Simulation summary

When a substitutional La impurity at the Zr site (La_Zr) (site 1 of 2) in barium strontium zirconium oxide (BaSr3Zr4O12) [No. 6] (1/8 substitution) is calculated with PET-OMat-S+D3(BJ) (machine-learned potential), the substitution energy is 3.14 eV.
We ran MACE-MPA-0 (machine-learned potential) on a substitutional S impurity at the O site (S_O) (site 2 of 4) in indium copper gallium oxide (InCuGa2O4) [No. 2] (1/16 substitution) and found that its substitution energy is 2.28 eV.
We ran BLYP on a substitutional Pb impurity at the Sn site (Pb_Sn) in tin mercury sulfide (SnHgS2) [No. 164] (1/9 substitution) (remark: doubtful: it includes the strain energy of another functional's geometry) and found that its substitution energy is 1.00 eV.
When a substitutional Al impurity at the Zn site (Al_Zn) (site 4 of 4) in Ir-Zn compound Ir3Zn7 [No. 2] (1/21 substitution) is calculated with r²SCAN+rVV10, the substitution energy is -0.47 eV.
When a substitutional Mn impurity at the Cu site (Mn_Cu) (site 2 of 4) in copper indium gallium selenide (Cu3In2GaSe6) [No. 5] (1/6 substitution) is calculated with rMS-RPBEl (remark: doubtful: it includes the strain energy of another functional's geometry), the substitution energy is 0.07 eV.
When a substitutional Sn impurity at the Pd site (Sn_Pd) in zirconium palladium silicide (ZrPdSi) [No. 62] (1/8 substitution) is calculated with LDA (remark: doubtful: it includes the strain energy of another functional's geometry), the substitution energy is 2.56 eV.
When a substitutional Pb impurity at the Ga site (Pb_Ga) in Co-Ga-Al compound Co3GaAl3 [No. 166] (1/4 substitution) is calculated with r2SCAN (remark: doubtful), the substitution energy is 2.22 eV.
When a substitutional Cd impurity at the Pd site (Cd_Pd) in Pd-In compound Pd3In [No. 221] (1/24 substitution) is calculated with BEEF-vdW (remark: doubtful: it includes the strain energy of another functional's geometry), the substitution energy is -0.42 eV.
We ran HSE06 on a substitutional As impurity at the N site (As_N) in B1 aluminium nitride (1/27 substitution) (remark: doubtful: it includes the strain energy of another functional's geometry) and found that its substitution energy is 8.75 eV.
We ran LDA on a substitutional Zn impurity at the In site (Zn_In) (site 1 of 3) in copper indium aluminum selenide (Cu4In3AlSe8) [No. 1] (1/6 substitution) (remark: doubtful: it includes the strain energy of another functional's geometry) and found that its substitution energy is 0.02 eV.
When a substitutional Au impurity at the Rh site (Au_Rh) (site 2 of 2) in Hf-Nb-Rh compound HfNbRh6 [No. 187] (1/18 substitution) is calculated with HSE06, the substitution energy is 0.64 eV.
We ran PBEsol on a substitutional P impurity at the S site (P_S) in Cu2GeS2Te [No. 44] (1/10 substitution) and found that its substitution energy is 0.90 eV.
We ran HSE06 on Zr substituting for Hf in HfTi4C5 [R-3m] (1 in 4) and found that its substitution energy is 0.19 eV.
When Bi substituting for Hg in stannite Cu2HgSiTe4 [I-42m] (1 in 5) is calculated with r2SCAN (remark: doubtful), the substitution energy is 1.19 eV.
When a substitutional C impurity at the S site (C_S) (2-fold site) in stibnite diantimony trisulfide (1/24 substitution) is calculated with HSE06 (remark: doubtful: it includes the strain energy of another functional's geometry), the substitution energy is 5.22 eV.
We ran MACE-MPA-0 (machine-learned potential) on a substitutional Ag impurity at the Cu site (Ag_Cu) in ytterbium copper antimonide (YbCuSb) [No. 194] (1/8 substitution) and found that its substitution energy is 0.15 eV.
We ran WC on a substitutional Bi impurity at the Sn site (Bi_Sn) (5-fold site) in La-Ni-Au-Sn compound LaNiAuSn2 [No. 67] (1/12 substitution) (remark: doubtful: it includes the strain energy of another functional's geometry) and found that its substitution energy is 0.57 eV.
We ran PBEsol on a substitutional Si impurity at the Ga site (Si_Ga) (site 2 of 2) in AsGa2In3Sb4 [No. 5] (1/6 substitution) (remark: doubtful) and found that its substitution energy is 1.08 eV.
We ran r²SCAN+SOC on a substitutional Hf impurity at the Ta site (Hf_Ta) in Ta-V-Mo compound TaVMo6 [No. 123] (1/4 substitution) and found that its substitution energy is 0.44 eV.
When a substitutional Sb impurity at the As site (Sb_As) in AsCu3Se4 [No. 215] (1/8 substitution) is calculated with optB88-vdW (remark: doubtful: it includes the strain energy of another functional's geometry), the substitution energy is -0.28 eV.
When a substitutional Cd impurity at the Mg site (Cd_Mg) in Mg-La-Y compound MgLa2Y [No. 12] (1/8 substitution) is calculated with PBEsol, the substitution energy is -0.50 eV.
We ran PBEsol on Mg substituting for In (next to 2 Ga and 10 In) in In6Ga [C2/m] (1 in 24) and found that its substitution energy is -0.19 eV.
We ran BEEF-vdW on a substitutional Mn impurity at the Ga site (Mn_Ga) (site 3 of 4) in indium gallium nitride (InGa4N5) [No. 8] (1/12 substitution) (remark: doubtful: it includes the strain energy of another functional's geometry) and found that its substitution energy is 1.42 eV.
We ran PBEsol on a substitutional In impurity at the Ge site (In_Ge) (site 1 of 6) in Ge3Si [No. 160] (1/24 substitution) and found that its substitution energy is 0.83 eV.